1. Hf12 N15 P1 (space group R3): r2SCANh net magnetic moment 0.00 μB/atom
2. B3 Fe10 Ga1 (space group Fm-3m): DFT-r2SCAN net magnetic moment 1.68 μB/atom
3. Cu3VTe4 (space group P-43m): r2SCANh net magnetic moment 0.00 μB/atom
4. zinc selenate (space group I-4): DFT-HSE06 net magnetic moment 0.00 μB/atom
5. Bi6 Pd1 Se5 Y12 (space group C2/m): DFT-r2SCAN net magnetic moment 0.00 μB/atom
6. Ge1 N31 Sc35 (space group P4mm): DFT-r2SCAN (remark: the magnetic order is undecided) net magnetic moment 0.02 μB/atom
7. ordered In0.5Al0.5S (space group C2/c): r2SCAN+rVV10 net magnetic moment 0.00 μB/atom
8. Ti4Nb2AgHg (space group Pmmm): r2SCAN+rVV10 (remark: the magnetic order is undecided) net magnetic moment 0.00 μB/atom
9. Co4Ni5Al (space group Cmmm): DFT-r2SCAN net magnetic moment 0.99 μB/atom
10. F2 Ir1 La4 P2 (space group R-3m): DFT-r2SCAN net magnetic moment 0.00 μB/atom
11. olivine-type calcium thiosilicate: r2SCAN+rVV10 net magnetic moment 0.00 μB/atom
12. Ba7 Ir4 K1 O24 Ta4 (space group P-43m): DFT-r2SCAN (remark: the magnetic order is undecided) net magnetic moment 0.02 μB/atom